formula; space group; case; functional; remark; result
NiSi2Zr; Pmn21, No. 31; (001)-plane biaxial strain: +0.8%; MACE-MPA-0 (machine-learned potential); -; "strain energy 1.454 meV per atom; mean in-plane normal stress in the tension-positive convention 2.032 GPa"
Li2AgSb; Cmcm; +1.6% biaxial strain in the (001) plane; DFT (r2SCAN); -; "strain energy 1.875 meV per atom; mean in-plane normal stress in the tension-positive convention 0.878 GPa"
BiGeSbTe4; R3m, No. 160; +2% biaxial strain parallel to (0001), zero out-of-plane strain; MACE-MPA-0 (machine-learned potential); -; "strain energy 6.047 meV per atom; mean in-plane normal stress in the tension-positive convention 1.470 GPa"
Cu2H2OS; Pm, No. 6; +1.6% biaxial strain parallel to (001), zero out-of-plane strain; optB88-vdW; doubtful: it relaxed to a cell whose proportions differ from the given one's by over 8%; "strain energy 2.612 meV per atom; mean in-plane normal stress in the tension-positive convention 2.197 GPa"
Cl3HRb4; P4/mmm, No. 123; (100)-plane biaxial strain: -1%; DFT (PBEsol); -; "strain energy 0.798 meV per atom; mean in-plane normal stress in the tension-positive convention -0.296 GPa"
ordered Ga0.75Al0.25N; Cm, No. 8; +2% biaxial strain parallel to (001), zero out-of-plane strain; PET-OMat-S (machine-learned potential); -; "strain energy 11.61 meV per atom; mean in-plane normal stress in the tension-positive convention 7.777 GPa"
HfGeSi4N8; Pm; +2.4% biaxial strain in the (001) plane; SevenNet-l3i5 (machine-learned potential); -; "strain energy 12.90 meV per atom; mean in-plane normal stress in the tension-positive convention 7.081 GPa"
GePbS2; Pmc21, No. 26; -1.5% axial strain along [100] at fixed cross-section; rev-vdW-DF2; -; "strain energy 1.537 meV per atom; tension-positive uniaxial stress -1.253 GPa"
B2InN3; Cmc21, No. 36; (100)-plane biaxial strain: -0.75%; DFT (PBEsol); -; "strain energy 2.143 meV per atom; mean in-plane normal stress in the tension-positive convention -5.579 GPa"
AlInO3; R32, No. 155; (0001)-plane biaxial strain: -3%; PET-MAD-S 1.6 (machine-learned potential); -; "strain energy 28.11 meV per atom; mean in-plane normal stress in the tension-positive convention -14.53 GPa"
GaZn5; P-6m2, No. 187; uniaxial strain ε = -4.5% along [1-100]; WC; doubtful; strain energy 12.93 meV per atom
PtSe2; -; sheet, +2.4% uniaxial strain in its plane, at right angles to a shortest lattice vector; DFT (PBEsol); -; "strain energy 4.817 meV per atom; uniaxial membrane stress (negative in compression) 1.655 N/m"